Within r2SCAN, HfZn2Al3 (No. 65) is found to have a mean interband ε2 from 800 to 2500 nm of 26.

Within r2SCAN, Pd2RhS2 (No. 72) is found to have a mean interband ε2 from 800 to 2500 nm of 29.

Within r2SCAN, HfTi4Ru5 (P4/mmm) is found to have a mean interband ε2 from 800 to 2500 nm of 18.

TiPt8Zn2 (C2/m) was studied in r2SCAN, where its mean interband ε2 from 800 to 2500 nm equals 54.

Within r2SCAN+rVV10, NbTeSe (No. 156) is found to have a mean interband ε2 from 800 to 2500 nm of 19.

Within r2SCAN, Li5Pd6Ge (No. 65) is found to have a mean interband ε2 from 800 to 2500 nm of 42.

zirconium tritelluride (No. 11) was studied in r2SCAN+rVV10, where its mean interband ε2 from 800 to 2500 nm equals 15.

Within r2SCAN, Zr6As2N (C2/m) is found to have a mean interband ε2 from 800 to 2500 nm of 29.